Simulation summary

We ran DFT (LDA) on AuCoO2 (No. 194) (ε = -2.25% along [0001], all other strain components zero) (remark: doubtful: the gap is so narrow that the bands may be crossed or inverted) and found that its calculated VBM–CBM gap is 0.08 eV.